(101) surface of α-cristobalite SiO2 with 4.9 Q³ silanols/nm², band of the Si-O stretch of OH bonded to Si (mixed with the motion of the slab's own bonds; the lower in wavenumber of 2 such; one mode per cell) at the reacting site after the step O-SiMe3* + AlMe2(OiPr) → O-AlMe(OiPr)* + SiMe4 (earlier: SiMe3(NMe2) binds at O-H and loses NMe2 as HNMe2), A_cell = 1.6 nm² | rev-vdW-DF2 (remark: not checked against measurements; the product may have lower forms) | IR intensity per cell with the field normal to the surface 50 km/mol